crystal	space group	case	method	calculated Eg [eV]
LuYS3	Cmcm, #63	-	HSE06 hybrid DFT	1.57
caesium hexafluorohafnate	P-3m1, #164	-	HSE06 hybrid DFT	9.58
Cs4Na3Ac7O14	R3m, #160	start: r²SCAN	GW (G0W0 from r²SCAN)	4.93
BaAcIn6	Fm-3m, #225	-	DFT (PBE)	0.00
SrPtCl6	R-3m, #166	-	HSE06 hybrid DFT	2.83
SrPb2S3	P-3m1, #164	-	HSE06 hybrid DFT	1.76
KCo2O4H	P-3m1, #164	-	r2SCAN meta-GGA	1.72
BaMgPBr	P3m1, #156	-	evGW0	3.24